DFT results

formula, system, theory, remark, gallium-69 hyperfine parameter along the principal axis of weakest coupling [MHz], gallium-69 hyperfine parameter along the principal axis of second-strongest coupling [MHz], ⁶⁹Ga principal hyperfine coupling constant (largest in magnitude) [MHz]
GaN (gallium nitride), "complex formed by a Ga vacancy and Fe on the Ga site, charge -3, spin 5/2, about C1 symmetry, nucleus: Ga with 4 N at 1.86 to 1.98 Å, 3.13 Å from the atom with the most spin", HSE06, the isotropic part lacks core polarization, 15.7, 16.4, 20.9